second transition state in In-P bond breaking of In(OH)2(H2O)-PH2 (an InP cluster) by H3O⁺-driven acid hydrolysis in water, 4 further explicit waters, etchant at 1 mol/L, hydrolysis; at this point: In-P breaks
functional: B3LYP-D4/C-PCM
In(central)–P(leaving) bond length: 3.647 Å
magnitude of the imaginary wavenumber: 54 1/cm